{"compound": "(3 2 1) AlTi5Sb2 surface", "space_group": "I4/mcm", "method": "r2SCAN meta-GGA", "workfunction [eV]": 4.12}
{"compound": "In2AsP", "space_group": "P-4m2", "method": "derived from AFQMC on cohesion (with the RPA's size correction)", "cohesive energy gain due to electron correlation [eV atom⁻¹]": 1.58}
{"compound": "(1 0 0) Rh4Y3Ge13 surface", "space_group": "Pm-3n", "method": "r2SCAN meta-GGA", "surface energy γ [J/m²]": 1.06}
{"compound": "CrV8", "space_group": "I4/mmm", "method": "r2SCAN meta-GGA", "volume per atom [Å³/atom]": 13.2}
{"compound": "AlSe2H", "space_group": "Pm", "method": "r2SCAN meta-GGA", "volume per atom [Å³/atom]": 23.3}
{"compound": "AlCuTeSe", "space_group": "Cc", "method": "DD-r2SCANH with spin-orbit coupling", "DD-r2SCANH minimum direct gap minus fundamental gap [eV]": 0.00}
{"compound": "AlCo3", "space_group": "Fm-3m", "method": "r2SCAN meta-GGA", "volume per atom [Å³/atom]": 11.3}
{"compound": "(1 1 0) Fe4NaB4 surface", "space_group": "P4_2/n", "method": "r2SCAN meta-GGA", "workfunction [eV]": 3.18}
{"compound": "(1 0 2) Al4SiC4 surface", "space_group": "Pnma", "method": "r2SCAN+rVV10", "surface energy γ [J/m²]": 2.24}
{"compound": "Co12NdB6", "space_group": "R-3m", "method": "r2SCAN meta-GGA", "volume per atom [Å³/atom]": 9.9}
{"compound": "(1 0 0) La2SrSe4 surface", "space_group": "I-42d", "system": "another cut", "method": "r2SCAN meta-GGA", "surface energy γ [J/m²]": 0.67}
{"compound": "Ni2MgSc6", "space_group": "Immm", "method": "r2SCAN meta-GGA", "volume per atom [Å³/atom]": 20.7}
{"compound": "Ni4Hf3As4", "space_group": "Immm", "method": "r2SCAN meta-GGA", "net magnetic moment μ [μB/atom]": 0.00}
{"compound": "Mn13Cu11O32", "space_group": "C2/m", "method": "r2SCAN meta-GGA", "maximum local moment m_max [Bohr magnetons]": 3.32, "magnetization [T]": 0.78, "energy of the lowest non-ferromagnetic order relative to the ferromagnetic state [meV per magnetic atom]": -24}
{"compound": "PtP2", "space_group": "C2/c", "system": "(100) surface", "method": "r2SCAN meta-GGA", "surface energy γ [J/m²]": 1.10}
{"compound": "ZrNbC2", "space_group": "R-3m", "method": "r2SCAN meta-GGA", "logarithmic average phonon frequency ω_log in r2SCAN [meV]": 32.3, "λL (clean limit, r2SCAN) [nm]": 44, "r2SCAN superconducting coherence length in the clean limit [nm]": 88, "r2SCAN superconducting gap anisotropy on the Fermi surface [%]": 32, "λ⟨ω²⟩ (r2SCAN) [meV²]": 1287}